{"formula": "silver tetraiodomercurate(II)", "sg": "P2/m", "case": "(100)-oriented surface", "xc": "r2SCAN+rVV10", "surface energy [J/m2]": 0.19}
{"formula": "(011)-oriented Pd2ZrY surface", "sg": "Amm2", "xc": "DFT-r2SCAN", "surface energy [J/m2]": 1.46}
{"formula": "(01-18)-oriented GaNi7O12 surface", "sg": "R3", "xc": "DFT-r2SCAN", "surface energy [J/m2]": 1.54}
{"formula": "(01-12)-oriented PtNi surface", "sg": "R-3m", "xc": "DFT-r2SCAN", "surface energy [J/m2]": 1.79}
{"formula": "BaAcCu4", "sg": "C2/m", "case": "(311) surface", "xc": "DFT-r2SCAN", "surface energy [J/m2]": 0.72}
{"formula": "(11-23)-oriented Ru4TaHfSc2 surface", "sg": "R-3m", "xc": "DFT-r2SCAN", "surface energy [J/m2]": 2.72}
{"formula": "(110)-oriented InAu3CuPd5 surface", "sg": "C2/m", "xc": "DFT-r2SCAN", "surface energy [J/m2]": 1.29}
{"formula": "(11-22)-oriented ScSe2 surface", "sg": "P-3m1", "xc": "r2SCAN+D4", "surface energy [J/m2]": 0.26}
{"formula": "(103)-oriented CdAg2GeSe4 surface", "sg": "I-4", "xc": "r2SCAN+rVV10", "surface energy [J/m2]": 0.52}
{"formula": "(102)-oriented Al2NiLi surface", "sg": "P4/mmm", "case": "non-spin-polarized", "xc": "DFT-r2SCAN", "surface energy [J/m2]": 1.27}
{"formula": "(100)-oriented ScNiBa2SbO3 surface", "sg": "P4/nmm", "case": "non-spin-polarized", "xc": "r2SCAN+rVV10", "remark": "perhaps lowered by a distortion", "surface energy [J/m2]": 0.93}
{"formula": "(10-12)-oriented Ca17HgSb6B6O18 surface", "sg": "P31m", "xc": "DFT-r2SCAN", "remark": "may be polar", "surface energy [J/m2]": 0.86}
{"formula": "(010)-oriented Cu3Ac surface", "sg": "Immm", "xc": "r2SCAN+rVV10", "surface energy [J/m2]": 1.04}
{"formula": "(001)-oriented InBiSrBaO6 surface", "sg": "Pc", "xc": "DFT-r2SCAN", "remark": "may be polar", "surface energy [J/m2]": 1.05}
{"formula": "CsBaLa32As30", "sg": "P422", "case": "(100) surface", "xc": "DFT-r2SCAN", "surface energy [J/m2]": 0.71}
{"formula": "MgV2O6", "sg": "C2/m", "case": "(10-1) surface", "xc": "DFT-r2SCAN", "surface energy [J/m2]": 0.59}